Simulation summary

Calculations on ZnSe (F-43m) at 6.25% Li occupancy of the Zn site (1.4×10²¹ Li atoms per cm³) (neutral dopants on a regular lattice, r2SCAN cell of the dopant-free crystal, SOC off) with DFT-r2SCAN (remark: not checked against measurements) yield a rigid-band E_V − E_F of the undoped host at the same hole density of 0.225 eV and a density of states at the Fermi energy for a rigid-band model of the pristine host with equal hole density of 9.5e+21 per eV per cm³.
Calculations on BAs (F-43m) at 6.25% C occupancy of the As site (2.3×10²¹ C atoms per cm³) (neutral dopants on a regular lattice, r2SCAN cell of the dopant-free crystal, SOC off) with LAK on r2SCAN geometries (remark: not checked against measurements) yield a valence band maximum relative to the Fermi level in the undoped crystal with the same hole density and a uniform neutralising background of 0.587 eV.
With TASK on r2SCAN geometries, we obtain for diamond-structure Ge (Fd-3m) in which V replaces 1.56% of the atoms (N_V = 6.8×10²⁰ cm⁻³) (neutral dopants in a periodic supercell, undoped r2SCAN lattice parameters, without SOC, CBM taken at L) (remark: not checked against measurements) a rigid-band E_V − E_F of the undoped host at the same hole density of 0.361 eV and a density of states at the Fermi energy for a rigid-band model of the pristine host with equal hole density of 3.1e+21 per eV per cm³.
Calculations on AlAs (F-43m) with Ge on 3.12% of the As sites (6.8×10²⁰ cm⁻³) (periodic array of neutral dopants, at the undoped r2SCAN lattice, no spin-orbit coupling) with TASK on r2SCAN geometries (remark: not checked against measurements) yield a valence band maximum relative to the Fermi level in the undoped crystal with the same hole density and a uniform neutralising background of 0.144 eV.
With TASK on r2SCAN geometries, we obtain for BAs (F-43m) at 6.25% Be occupancy of the B site (2.3×10²¹ Be atoms per cm³) (neutral dopants on a regular lattice, r2SCAN cell of the dopant-free crystal, SOC off) (remark: not checked against measurements; the Fermi level is uncertain) a VBM position above E_F of 0.626 eV and a CBM position above E_F of 2.134 eV.
Calculations on Si-site-doped SiGe (F-43m) with 7.3×10²⁰ Zn atoms per cm³ (3.12% of that sublattice) (chemically ordered alloy, periodic neutral impurities, r2SCAN lattice of the undoped host, spin-orbit coupling neglected) with LAK on r2SCAN geometries (remark: not checked against measurements; the band is ill-defined at some k-points; the Fermi level is uncertain) yield a VBM position above E_F of 0.371 eV and a CBM position above E_F of 1.276 eV.
With LAK on r2SCAN geometries, we obtain for ZnSe (F-43m) with Na on 6.25% of the Zn sites (1.4×10²¹ cm⁻³) (periodic array of neutral dopants, at the undoped r2SCAN lattice, no spin-orbit coupling) (remark: not checked against measurements) a rigid-band E_V − E_F of the undoped host at the same hole density of 0.220 eV and a density of states at the Fermi energy for a rigid-band model of the pristine host with equal hole density of 9.7e+21 per eV per cm³.
With DFT-r2SCAN, we obtain for InAlP2 (P-4m2) with Zn on 12.5% of the In sites (1.4×10²¹ cm⁻³) (ordered alloy, periodic array of neutral dopants, at the undoped r2SCAN lattice, no spin-orbit coupling) (remark: not checked against measurements) a valence band maximum relative to the Fermi level in the undoped crystal with the same hole density and a uniform neutralising background of 0.293 eV.
With DFT-r2SCAN, we obtain for In-site-doped InSb (F-43m) with 4.5×10²⁰ Ca atoms per cm³ (3.12% of that sublattice) (periodic impurity array (q = 0), undoped r2SCAN+rVV10 latt. params., w/o SOC) (remark: not checked against measurements) a valence band maximum relative to the Fermi level in the undoped crystal with the same hole density and a uniform neutralising background of 0.199 eV.
With r2SCAN on r2SCAN+rVV10 geometries, we obtain for 2H-MoS2 (P63/mmc) with Nb on 3.12% of the Mo sites (5.8×10²⁰ cm⁻³) (bulk layered crystal, periodic array of neutral dopants, at the undoped r2SCAN+rVV10 lattice, no spin-orbit coupling) (remark: not checked against measurements) a valence band maximum relative to the Fermi level in the undoped crystal with the same hole density and a uniform neutralising background of 0.320 eV.
With DFT-r2SCAN, we obtain for Ga-site-doped GaAs (F-43m) with 3.4×10²⁰ Hg atoms per cm³ (1.56% of that sublattice) (neutral dopants on a regular lattice, r2SCAN cell of the dopant-free crystal, SOC off) (remark: not checked against measurements) a valence band maximum relative to the Fermi level in the undoped crystal with the same hole density and a uniform neutralising background of 0.143 eV.
Calculations on Al-site-doped AlAs (F-43m) with 6.8×10²⁰ Zn atoms per cm³ (3.12% of that sublattice) (neutral dopants on a regular lattice, r2SCAN cell of the dopant-free crystal, SOC off) with LAK on r2SCAN geometries (remark: not checked against measurements) yield a VBM position above E_F of 0.131 eV and a CBM position above E_F of 2.239 eV.
Calculations on ZnSe (F-43m) at 6.25% P occupancy of the Se site (1.4×10²¹ P atoms per cm³) (neutral dopants on a regular lattice, r2SCAN cell of the dopant-free crystal, SOC off) with HSE06 on r2SCAN geometries (remark: not checked against measurements) yield a valence band maximum relative to the Fermi level in the undoped crystal with the same hole density and a uniform neutralising background of 0.238 eV.
Calculations on BAs (F-43m) with Zn on 3.12% of the B sites (1.1×10²¹ cm⁻³) (periodic array of neutral dopants, at the undoped r2SCAN lattice, no spin-orbit coupling) with HSE06 on r2SCAN geometries (remark: not checked against measurements) yield a rigid-band E_V − E_F of the undoped host at the same hole density of 0.385 eV and a density of states at the Fermi energy for a rigid-band model of the pristine host with equal hole density of 4.7e+21 per eV per cm³.
Calculations on cubic BN (F-43m) with Be on 3.12% of the B sites (2.7×10²¹ cm⁻³) (periodic array of neutral dopants, at the undoped r2SCAN lattice, no spin-orbit coupling) with TASK on r2SCAN geometries (remark: not checked against measurements) yield a rigid-band E_V − E_F of the undoped host at the same hole density of 0.329 eV and a density of states at the Fermi energy for a rigid-band model of the pristine host with equal hole density of 1.2e+22 per eV per cm³.
Calculations on ZnTe (F-43m) at 6.25% Cu occupancy of the Zn site (1.1×10²¹ Cu atoms per cm³) (periodic impurity array (q = 0), undoped r2SCAN+rVV10 latt. params., w/o SOC) with DFT-r2SCAN (remark: not checked against measurements) yield a rigid-band E_V − E_F of the undoped host at the same hole density of 0.252 eV and a density of states at the Fermi energy for a rigid-band model of the pristine host with equal hole density of 7e+21 per eV per cm³.